Simulation summary

DFT-r2SCAN gives an O atom (bonded to 2 Ga and 1 Zn; 2.81 Å from the defect) at interstitial H (charge -1; as a hydroxyl; nearest metals Zn at 2.5 Å, In at 2.9 Å, Ga at 3.3 Å, Ga at 3.4 Å and Zn at 3.6 Å) in low-density a-InGaZnO4 model with ρ = 4.75 g·cm⁻³ (remark: not checked against measurements; a learned potential made the glass; it may ionize in a larger cell; metals trap two of the electrons, and in HSE06 such forms are almost never as stable as charge +1; without the cell's charged background, about 0.2 eV higher per unit of positive charge; with the core hole its sign may differ) an O 1s binding energy shift in the initial-state approximation, relative to the O mean in the pristine film of -0.16 eV and an O 1s binding energy shift without final-state effects, relative to the same atom in the absence of the defect of -0.18 eV.